ScYAl2N4 [#160]
functional: DFT-PBEsol
remark: doubtful: the gap is so narrow that the bands may be inverted
hole mass (harmonic mean over directions): 0.408 m_e